First-principles data

At the r²SCAN+rVV10 level, a c-ZrO2 (100) slab in vacuum (Fm-3m, 6 cation layers) (H2O uptake: 1 per 26 Å² per face) (remark: not checked against measurements; the film left that phase as it relaxed, and what it became depends on the search) shows a surface excess stress per side of the slab, parallel to the 5.08 Å cell axis (negative if compressive) of -0.68 N/m, a surface excess stress per side of the slab, at right angles to the 5.08 Å cell axis (negative if compressive) of -0.13 N/m and a magnitude of the excess shear force per unit length per face along the 5.08 Å cell edge of 2.08 N/m.